Simulation summary

According to r2SCAN, intermetallic MoRu2Al [#225] (remark: doubtful: the average over energy may be far from the value at the Fermi level itself, and can even change the other way) has a N(E) within ~0.2 eV of EF of 1.075 states/eV per atom.